Calculated properties

HSE06-D3(BJ)//r2SCAN+rVV10 with a ωB97M-V cluster correction predicts that the etch step (*O)2SiF2 + HCl(g) → (*O)SiClF2 + *OH (HCl breaking the Si-O back bond; once the site has reacted with 1 HF) on α-cristobalite SiO2(101) with 4.9 NH2 per nm² (1.63 nm² cell) (remark: r2SCAN+rVV10 missed its lab check on barriers; a proton is already shared or passed in the adsorbed state; the surface is metastable, as it has a lower form) has an activation energy from the adsorbed state of 1.61 eV and an overall barrier height (largest energy of any state relative to any preceding state) of 1.61 eV.
HSE06-D3(BJ)//r2SCAN+rVV10 gives the ligand transfer F* + HfCl4 → Cl* + HfFCl3, which hands Cl to a top La atom (originally bonded to 9 F) on LaF3(0001) (1.33 nm² cell) (remark: r2SCAN+rVV10 missed its lab check on barriers; a higher saddle may lie on the way; a lower path may exist) an activation energy from the adsorbed state of 0.48 eV, an ETS relative to the separated reactants of -1.63 eV, a reverse reaction barrier with the products still adsorbed of 0.64 eV and an overall activation energy with desorption included, taken as the largest climb from any state to a later one of 1.85 eV.
HSE06-D3(BJ)//r2SCAN+rVV10 with a CCSD(T) cluster correction predicts that the reaction Si-H* + SiH2(NMe2)2 → Si-SiH2(NMe2)* + HNMe2 (ligand exchange on a hydrogen-ended surface) on H-saturated Si(100)-2×1 (two H per dimer, one on each Si) (1.18 nm² cell) (remark: not checked against measurements; a higher saddle may lie on the way) has an activation energy from the adsorbed state of 1.11 eV, an energy of the transition state with respect to the infinitely separated reactants of 0.49 eV and an Ea,rev from an intermediate of 0.38 eV.
rev-vdW-DF2//r2SCAN+rVV10 gives the etch step (*N)3Si(NH2) + HF(g) + HF(g) → (*N)3SiF + HF(g) + NH3(g) (HF replacing NH2, with a second HF as the proton's relay) on NH2/NH-terminated a-Si3N4 (4.3 NH2 nm⁻², 4.3 NH nm⁻²) (at the Si that starts bonded to N at 1.72, N at 1.75, N at 1.77 and N at 1.77 Å, whose 1.72 Å bond breaks, 1.16 nm² cell) (remark: r2SCAN+rVV10 missed its lab check on barriers; a higher saddle may lie on the way; a proton is already shared or passed in the adsorbed state; its edge-sharing tetrahedra may be unusually reactive; one patch of a glass that a learned potential made; one site of one small amorphous model; the saddle covers only a later part of the step; the surface is metastable, as it has a lower form) an activation energy from the adsorbed state of 1.13 eV.
RPBE//r2SCAN+rVV10 gives the reaction BCl3(g) → BCl2* + Cl* (dissociative adsorption; BCl2 goes to the Ge rest atom and Cl to the Ge adatom) at an adatom and the nearest rest atom (bare Ge and bare Ge) on clean Ge(111)-2×2 with adatoms (1.66 nm² cell) (remark: r2SCAN+rVV10 missed its lab check on barriers) an activation energy from the adsorbed state of 0.43 eV, a TS energy vs. separated reactants of 0.41 eV and a barrier for the reverse reaction of 0.57 eV.
HSE06-D3(BJ)//r2SCAN+rVV10 predicts that the reaction O-Ga(NMe2)2* + H2O → O-Ga(NMe2)(OH)* + HNMe2 (co-reactant's ligand exchange; following O-H* + Ga(NMe2)3 → O-Ga(NMe2)2* + HNMe2; the grafted Ga is bonded to one O and one OH of the surface) on hydroxylated rutile SnO2 (110) surface with terminal and bridging OH densities of 4.7 and 4.7 nm⁻² respectively (1.29 nm² cell) (remark: r2SCAN+rVV10 missed its lab check on barriers; a barrierless path may exist; a structure isn't fully relaxed; charge probably enters the slab's conduction band, so it's sensitive to the k-mesh and method; sensitive to the slab's thickness; the reference surface relaxed to a lower form; the starting surface has a lower form; the surface rearranged as it relaxed) has an activation energy from the adsorbed state of 0.46 eV.
r2SCAN+rVV10 predicts that the etch step Cl2(g) → Cl (held as an anion, near the surface but with no covalent bond to it) + Cl (on its neighbour Si and a further Ge), with the surface's Si-Ge parted (the first reaction of Cl2 near the Si-Si back bond of (*Ge)(*Si)SiCl2; once the site has reacted with 1 Cl2) on Si0.5Ge0.5(100)-(2×1) with one Cl per dimer atom (1.22 nm² cell) (remark: this method missed its lab check on barriers; a higher saddle may lie on the way; another bond may react more easily; includes the strain of a crowded layer; one random arrangement of the alloy) has an activation energy from the adsorbed state of 0.68 eV, an ETS relative to the separated reactants of 0.47 eV, a reverse activation barrier, Ea,rev of 0.28 eV and a highest overall barrier between any state and a later state on the energy profile of 0.68 eV.
r2SCAN+rVV10 predicts that the etch step *RuF4 + *F → RuF5(g) (the Ru is an adatom, and takes F from the terrace) on Ru(10-10) whose terrace holds 4.4 F atoms per nm² (0.92 nm² cell) (remark: not checked against measurements; its electronic state is in doubt; other bonds change too; r2SCAN+rVV10's magnetism here may be an artefact) has an activation energy of 1.04 eV and a reverse reaction barrier with the products still adsorbed of 0.88 eV.
ωB97M-V//r2SCAN+rVV10 predicts that the reaction O-H* + Si2Cl6 → O-Si(SiCl3)Cl2* + HCl (first ligand exchange; SiCl3 = trichlorosilyl) on amorphous Al2O3 surface with an OH density of 7.2 nm⁻² (1.11 nm² cell) (remark: r2SCAN+rVV10 missed its lab check on barriers; a higher saddle may lie on the way; one patch of a glass that a learned potential made; other bonds change too) has an activation energy from the adsorbed state of 0.27 eV, a TS energy vs. separated reactants of -1.23 eV, a reverse activation barrier measured from the adsorbed final state of 0.58 eV and an overall reaction barrier, maximum energy rise from any state to a subsequent state, including product desorption of 0.41 eV.
RPBE//r2SCAN+rVV10 predicts that the etch step *Al + *NH + HF(g) + NH3(g) → *Al-F + *NH-H + NH3(g) (HF splitting its H-F bond over Al and NH, with NH3 as the proton's relay) on AlN(10-10) surface with one NH2 on every surface Al atom and one H on every surface N atom (0.93 nm² cell) (remark: not checked against measurements; a barrierless path may exist; a higher saddle may lie on the way; other bonds change too; the saddle covers only a later part of the step) has an activation energy, Ea, relative to an intermediate of 0.67 eV, an ETS (relative to separated reactants) of -0.07 eV and an effective barrier (largest energy rise from an earlier to a later state along the pathway, including desorption) of 0.67 eV.
r2SCAN+rVV10 gives the reaction Me* + H* → CH4 (ligand's removal by adsorbed hydrogen; following CH4 → Me* + H*) on adsorbate-free Ta(110) (1.23 nm² cell) (remark: not checked against measurements) an activation energy of 2.08 eV and a reverse activation barrier measured from the adsorbed final state of 0.48 eV.
RPBE//r2SCAN+rVV10 gives the reaction H2 → H* + H* (dissociative adsorption) on bare β-Ga2O3(010) (1.37 nm² cell) (remark: r2SCAN+rVV10 missed its lab check on barriers) an activation energy from the adsorbed state of 0.10 eV and a TS energy vs. separated reactants of 0.13 eV.
RPBE//r2SCAN+rVV10 gives the reaction PH2C(CH3)3(g) → PHC(CH3)3* + H* (dissociative adsorption; PHC(CH3)3 goes to the In atom and H to the P atom) at two top atoms that face each other across a trough (bare In and bare P) on clean InP(110) (1.47 nm² cell) (remark: r2SCAN+rVV10 missed its lab check on barriers) an activation energy from the adsorbed state of 0.64 eV, an energy of the transition state with respect to the infinitely separated reactants of 0.36 eV and an activation energy of the backward reaction of 0.15 eV.
r2SCAN+rVV10 gives the reaction CH3* → CH2* + H* (decomposition of an adsorbed fragment; the group's H moves to a surface N atom that is three or more bonds from its site, and its C atom bonds to a surface In atom that is two bonds from its site) at two bonded surface atoms (In-CH3 and N-H) on otherwise uncovered (11-20) surface of InN (1.40 nm² cell) (remark: this method missed its lab check on barriers) an activation energy of 1.43 eV and a barrier for the reverse reaction of 0.66 eV.
RPBE//r2SCAN+rVV10 predicts that the etch step *Zn + *OH + HF(g) → *Zn-F + H2O(g) (HF turning OH into H2O, with its F going to Zn) on amorphous InGaZnO4 surface with an OH density of 6.9 nm⁻² (1.16 nm² cell) (remark: not checked against measurements; one patch of a glass that a learned potential made; the saddle covers only part of the step; the surface is metastable, as it has a lower form) has an activation energy from the adsorbed state of 0.06 eV, an ETS relative to the separated reactants of -0.60 eV and a reverse reaction barrier with the products still adsorbed of 0.05 eV.
r2SCAN on r2SCAN+rVV10 geometries gives the reaction W-O + H2S → W-SH + H-O of one molecule with one W-O bond in amorphous WO3 (at one 1.7 Å bond picked for a low product, with the attacked W bonded to 4 O, and the leaving O to 1 W) (remark: barely checked against measurements; a learned potential made the glass; other bonds change too; its cells are open ones, with large voids; probably about 0.2 eV too low, to judge by coupled cluster on molecules; the search is unsure in glasses with a metal; the attacked bond doesn't fully break) an activation energy relative to the molecule's lowest-energy state next to the bond of 0.74 eV.
r2SCAN+rVV10 gives the reaction NH2* + N2H4 → NHNH2* + NH3 (surface group's replacement) on GaN(10-10) with NH2 on every surface Ga and H on every surface N, one per atom (0.99 nm² cell) (remark: not checked against measurements; a lower path may exist) an activation energy from the adsorbed state of 1.79 eV, a TS energy vs. separated reactants of 1.19 eV and a reverse activation barrier measured from the adsorbed final state of 1.63 eV.
rev-vdW-DF2//r2SCAN+rVV10 predicts that the ligand transfer F* + TiCl4 → Cl* + TiFCl3, which hands Cl to a top Sn atom (originally bonded to 6 F; already with 1 Cl in place of as many F) on SnF4(001) (1.65 nm² cell) (remark: r2SCAN+rVV10 missed its lab check on barriers; a lower path may exist; the saddle may be that of another motion) has an activation energy from the adsorbed state of 0.39 eV, an ETS relative to the separated reactants of 0.14 eV and a reverse reaction barrier with the products still adsorbed of 0.10 eV.
r2SCAN+rVV10 predicts that the reaction O-H* + ZnCl2 → O-ZnCl* + HCl (first ligand exchange) on hydroxylated HfO2(-111) of the monoclinic phase, with 2.3 terminal and 2.3 bridging OH groups per nm² (1.31 nm² cell) (remark: this method missed its lab check on barriers) has an activation energy from the adsorbed state of 2.29 eV, an energy of the transition state with respect to the infinitely separated reactants of -0.35 eV and an E(TS) − E(adsorbed products) of 0.06 eV.
HSE06-D3(BJ)//r2SCAN+rVV10 predicts that the reaction AsH3(g) → AsH2* + H* (dissociative adsorption; AsH2 goes to the In atom and H to the As atom) at two bonded surface atoms (bare In and bare As) on clean GaAs(110) surface (1.35 nm² cell) (remark: r2SCAN+rVV10 missed its lab check on barriers) has an activation energy from the adsorbed state of 1.32 eV, a TS energy vs. separated reactants of 0.53 eV and a barrier for the reverse reaction of 1.39 eV.